{"compound": "Al7Sn2GeSiSb7", "space_group": "P3m1", "method": "r2SCAN+rVV10", "bulk elastic modulus [GPa]": 58}
{"compound": "MoRe4N3", "space_group": "P63/mmc", "method": "DFT-r2SCAN", "calculated band gap Eg [eV]": 0.00}
{"compound": "LaBi2Te4I", "space_group": "R3m, rhombohedral", "method": "HSE06 with spin-orbit coupling", "Rashba parameter at the conduction band minimum (HSE06) [eV Å]": 3.11, "HSE06 overall share of conduction-band-edge spins along a single axis [%]": 50, "HSE06+SOC band gap indirectness (E_dir − Eg) [eV]": 0.00, "overall single-axis fraction of the VBM spin texture (HSE06) [%]": 50, "HSE06 VBM valley splitting [meV]": 0.000}
{"compound": "cesium palladium telluride (Cs2PdTe2)", "space_group": "Pbam, orthorhombic", "method": "r2SCAN+rVV10", "volume per atom [Å3/atom]": 43.1}